Computed values

* MnP-type MoAs [Pnma]: DFT (PBEsol) mean surface energy of the equilibrium shape 1.47 J/m², share of the equilibrium shape on its main form of face 50 %, flatness of the equilibrium shape 1.08, elongation of the equilibrium shape 1.03, sphericity of the equilibrium shape 0.90, formation energy of a 5 nm particle -0.093 eV per atom
* Ba1 O3 Zn2 [Cmc2<sub>1</sub>]: DFT (r2SCAN) mean surface energy of the equilibrium shape 0.83 J/m², share of the equilibrium shape on its main form of face 34 %, flatness of the equilibrium shape 1.23, formation energy of a 5 nm particle -1.941 eV per atom
* Zr5BN4 [C2/m]: DFT (r2SCAN) mean surface energy of the equilibrium shape 1.612 J/m², flatness of the equilibrium shape 1.01, elongation of the equilibrium shape 1.02, sphericity of the equilibrium shape 0.81, formation energy of a 5 nm particle -1.525 eV per atom
* In1 O4 Sb1 [P2/c]: DFT (r2SCAN) mean surface energy of the equilibrium shape 1.354 J/m², share of the equilibrium shape on its main form of face 36 %, flatness of the equilibrium shape 1.03, elongation of the equilibrium shape 1.49, sphericity of the equilibrium shape 0.92, formation energy of a 5 nm particle -1.580 eV per atom
* I1 La2 Ni2 [P6<sub>3</sub>/mmc]: r2SCAN+rVV10 mean surface energy of the equilibrium shape 0.78 J/m², share of the equilibrium shape on its main form of face 35 %, flatness of the equilibrium shape 1.844, elongation of the equilibrium shape 1, sphericity of the equilibrium shape 0.89, formation energy of a 5 nm particle -0.595 eV per atom
* Ga1 Hf3 N1 [Cmcm]: DFT (PBEsol) mean surface energy of the equilibrium shape 2.165 J/m², share of the equilibrium shape on its main form of face 37 %, flatness of the equilibrium shape 1.06, elongation of the equilibrium shape 1.04, sphericity of the equilibrium shape 0.94, formation energy of a 5 nm particle -0.833 eV per atom
* C1 Hf1 Ta1 [P3m1]: DFT (r2SCAN) mean surface energy of the equilibrium shape 2.25 J/m², share of the equilibrium shape on its main form of face 69 %, flatness of the equilibrium shape 1.055, elongation of the equilibrium shape 1, sphericity of the equilibrium shape 0.88, formation energy of a 5 nm particle -0.390 eV per atom
* In3 S2 Se2 [C2/m]: r2SCAN+rVV10 mean surface energy of the equilibrium shape 0.41 J/m², share of the equilibrium shape on its main form of face 29 %, flatness of the equilibrium shape 1.351, elongation of the equilibrium shape 1.02, sphericity of the equilibrium shape 0.89, formation energy of a 5 nm particle -0.601 eV per atom
* La2 O5 Sn1 [Pnma]: DFT (r2SCAN) mean surface energy of the equilibrium shape 0.91 J/m², share of the equilibrium shape on its main form of face 53 %, flatness of the equilibrium shape 1.2, elongation of the equilibrium shape 1.221, sphericity of the equilibrium shape 0.88, formation energy of a 5 nm particle -2.910 eV per atom
* MoAlB MAB phase [Cmcm]: DFT (r2SCAN) mean surface energy of the equilibrium shape 2.28 J/m², share of the equilibrium shape on its main form of face 46 %, flatness of the equilibrium shape 1.19, elongation of the equilibrium shape 1.03, sphericity of the equilibrium shape 0.92, formation energy of a 5 nm particle -0.269 eV per atom
* rhombohedral As<sub>2</sub>Te<sub>3</sub>: rev-vdW-DF2 mean surface energy of the equilibrium shape 0.30 J/m², share of the equilibrium shape on its main form of face 32 %, flatness of the equilibrium shape 1.7, elongation of the equilibrium shape 1, sphericity of the equilibrium shape 0.90, formation energy of a 5 nm particle 0.065 eV per atom
* Co8 Fe1 [I4/mmm], face: (0 0 1): DFT (r2SCAN) mean surface energy of the equilibrium shape 2.51 J/m², share of the equilibrium shape on its main form of face 43 %, flatness of the equilibrium shape 1, elongation of the equilibrium shape 1.01, sphericity of the equilibrium shape 0.96, formation energy of a 5 nm particle 0.210 eV per atom
* As3 In4 Sb1 [P-43m]: DFT (PBEsol) mean surface energy of the equilibrium shape 0.50 J/m², share of the equilibrium shape on its main form of face 94 %, flatness of the equilibrium shape 1, elongation of the equilibrium shape 1, sphericity of the equilibrium shape 0.92, formation energy of a 5 nm particle -0.030 eV per atom
* Nb3Rh7 [Cmmm]: r2SCAN+rVV10 mean surface energy of the equilibrium shape 2.979 J/m², flatness of the equilibrium shape 1.02, elongation of the equilibrium shape 1.01, sphericity of the equilibrium shape 0.96, formation energy of a 5 nm particle -0.225 eV per atom
* TiCuIn [P63/mmc]: DFT (r2SCAN) mean surface energy of the equilibrium shape 1.38 J/m², share of the equilibrium shape on its main form of face 41.1 %, flatness of the equilibrium shape 1.06, elongation of the equilibrium shape 1, sphericity of the equilibrium shape 0.96, formation energy of a 5 nm particle 0.025 eV per atom
* Ca1 O6 Sn1 Ti2 [Pmn2<sub>1</sub>]: DFT (r2SCAN) mean surface energy of the equilibrium shape 0.83 J/m², flatness of the equilibrium shape 1.2
* CaB2C6 [Cmmm]: DFT (r2SCAN) mean surface energy of the equilibrium shape 1.62 J/m², share of the equilibrium shape on its main form of face 28 %, flatness of the equilibrium shape 2.18, elongation of the equilibrium shape 1.3, sphericity of the equilibrium shape 0.81, formation energy of a 5 nm particle -0.052 eV per atom
* Al1 Cu2 Ga1 O4 [P2/m]: r2SCAN+rVV10 mean surface energy of the equilibrium shape 1.28 J/m², share of the equilibrium shape on its main form of face 56 %, flatness of the equilibrium shape 1.013, elongation of the equilibrium shape 1.71, sphericity of the equilibrium shape 0.82, formation energy of a 5 nm particle -1.811 eV per atom
* CaFe2O4-type SrSc<sub>2</sub>O<sub>4</sub>: DFT (r2SCAN) mean surface energy of the equilibrium shape 1.34 J/m², share of the equilibrium shape on its main form of face 35 %, flatness of the equilibrium shape 1.01, elongation of the equilibrium shape 1.1, sphericity of the equilibrium shape 0.941, formation energy of a 5 nm particle -3.514 eV per atom
* Cu4 Rh1 [R-3m]: DFT (r2SCAN) mean surface energy of the equilibrium shape 1.734 J/m², flatness of the equilibrium shape 1, elongation of the equilibrium shape 1, sphericity of the equilibrium shape 0.94, formation energy of a 5 nm particle 0.195 eV per atom
* Co3 Ge2 Mn1 [P-3m1]: DFT (r2SCAN) mean surface energy of the equilibrium shape 1.64 J/m², share of the equilibrium shape on its main form of face 39 %, flatness of the equilibrium shape 1.14, elongation of the equilibrium shape 1, sphericity of the equilibrium shape 0.93, formation energy of a 5 nm particle -0.032 eV per atom
* Cu1 In1 Mg1 Te3 [C222<sub>1</sub>]: r2SCAN+rVV10 mean surface energy of the equilibrium shape 0.48 J/m², share of the equilibrium shape on its main form of face 37 %, flatness of the equilibrium shape 1.06, elongation of the equilibrium shape 1.04, sphericity of the equilibrium shape 0.909, formation energy of a 5 nm particle -0.424 eV per atom
* Mg3 Pd4 Si1 [P4/mmm]: r2SCAN+rVV10 mean surface energy of the equilibrium shape 1.306 J/m², flatness of the equilibrium shape 1, elongation of the equilibrium shape 1.01, sphericity of the equilibrium shape 0.92, formation energy of a 5 nm particle -0.465 eV per atom
* C1 Ga2 Ti6 [P-3m1]: DFT (r2SCAN) mean surface energy of the equilibrium shape 1.92 J/m², share of the equilibrium shape on its main form of face 34 %, flatness of the equilibrium shape 1, elongation of the equilibrium shape 1.08, sphericity of the equilibrium shape 0.94, formation energy of a 5 nm particle -0.301 eV per atom